Q: What does DFT-r2SCAN give for orthorhombic YRhO3 (space group No. 62)?
A: The magnetization M is 0.00 μ_B/atom.

Q: What does DFT-r2SCAN give for LiScCuAl (space group F-43m)?
A: The magnetization M is 0.00 μ_B/atom.

Q: What does r2SCAN+rVV10 give for cubic Li2MgGe (space group No. 216)?
A: The magnetization M is 0.00 μ_B/atom.

Q: What does r2SCAN+rVV10 give for orthorhombic Ca2CdBi2 (space group No. 36)?
A: The magnetization M is 0.00 μ_B/atom.

Q: What does r2SCAN0 give for BaLa2ZnO5 (space group I4/mcm)?
A: The magnetization M is 0.00 μ_B/atom.

Task: estimate the DFT-r2SCAN result for orthorhombic LaAgAs2 (space group No. 57).
Answer: magnetization M 0.00 μ_B/atom

Task: estimate the DFT-r2SCAN result for PrNi2Bi2 (space group P4/nmm) (remark: 4f moments left out).
Answer: magnetization M 0.00 μ_B/atom

Task: estimate the r2SCANh result for Ba7ZnSn12O32 (space group Cm).
Answer: magnetization M 0.00 μ_B/atom